DFT results

Crystal; Symmetry; Functional; Result
TlCrS2; R3m; r2SCAN+rVV10; "ρ_calc 6.54 g/cm^3; E_hull (compound itself excluded from the hull) 1 meV atom⁻¹; cohesive energy Ec 3.92 eV/atom"
CuSe; F-43m; linear response in PBEsol; electron-phonon coupling strength 0.62
NaMgBO3; C2/m; DFT-r2SCAN; "optical permittivity ε_opt 2.60; frequency of the lowest-lying optical mode 76 cm-1; highest Γ-point phonon frequency including LO–TO splitting 1418 cm-1; reciprocal effective permittivity for polarons (1/ε∞ − 1/ε0) 0.259"
Rb2IrInH6; Fm-3m; r2SCAN+rVV10; ΔHf -0.28 eV/atom